Relaxed structures from a DFT study of the gas-phase ligand exchange Ni(CH2CHCH2)Cp + GeH4 → NiHCp + GeH3CH2CHCH2

They can include metastable forms and fragments. Learned potentials proposed many of the starting structures.

The products' complex (8 C, 1 Ge, 14 H and 1 Ni atoms, singlet), relaxed in ωB97X-D3(BJ):
24
pbc="F F F"
Ni 0.644 0.148 0.414
C -1.996 -1.137 0.767
H -1.578 -1.894 1.446
H -3.064 -1.017 1.018
C -1.288 0.183 0.939
H -1.717 1.012 0.364
C -0.462 0.506 2.019
H -0.272 -0.225 2.809
H -0.291 1.554 2.284
C 2.592 0.314 -0.299
H 3.417 -0.304 0.054
C 1.692 -0.025 -1.382
H 1.725 -0.941 -1.97
C 0.786 1.045 -1.543
H -0.029 1.096 -2.263
C 1.086 2.02 -0.538
H 0.546 2.955 -0.383
C 2.242 1.599 0.18
H 2.722 2.135 0.998
Ge -1.894 -1.818 -1.066
H -3.01 -2.859 -1.29
H 0.805 -1.213 0.849
H -0.54 -2.477 -1.355
H -2.117 -0.656 -2.053

The products' complex (8 C, 1 Ge, 14 H and 1 Ni atoms, singlet), relaxed in ωB97X-D3(BJ):
24
pbc="F F F"
Ni -0.207 -0.241 -0.714
C -2.118 -0.163 -0.195
H -2.579 -1.154 -0.212
H -2.581 0.593 -0.835
C -1.318 0.227 0.883
H -1.156 1.302 1.03
C -1.037 -0.624 2.096
H -1.3 -1.674 1.904
H -1.654 -0.274 2.942
C 1.781 -0.164 -1.309
H 2.546 -0.833 -0.918
C 0.938 -0.428 -2.457
H 0.966 -1.329 -3.068
C 0.106 0.696 -2.657
H -0.655 0.805 -3.429
C 0.376 1.622 -1.605
H -0.125 2.58 -1.458
C 1.456 1.119 -0.814
H 1.906 1.612 0.047
Ge 0.836 -0.536 2.659
H 1.743 -1.384 1.76
H 1.308 0.93 2.618
H -0.192 -1.639 -0.379
H 0.961 -1.042 4.111
